Calculated properties

Task: estimate the HSE06@PBE result for BrKO3 in R3m (biaxially strained by -3% in the (0001) plane, cell otherwise fixed).
Answer: computed Eg^dir 5.046 eV